Simulation summary

| Formula | Space group | Functional | VRH Poisson's ratio | Polycrystalline longitudinal sound velocity [km/s] | S-wave velocity of the polycrystalline material [km/s] | θ$_{D}$ from elastic constants [K] |
|---|---|---|---|---|---|---|
| HfAgGa | Amm2 | DFT-PBEsol | 0.290 | 4.382 | 2.384 | 305.3 |